First-principles data

BaRu2Ge2 (No. 180) / r2SCAN / net magnetic moment: 0.00 μB per atom
V2OBr2 (No. 139) / r²SCAN+U+rVV10 / largest atomic moment: 2.06 μB / magnetisation: 0.00 T / lead of parallel spins over the best other order: -263 meV per magnetic atom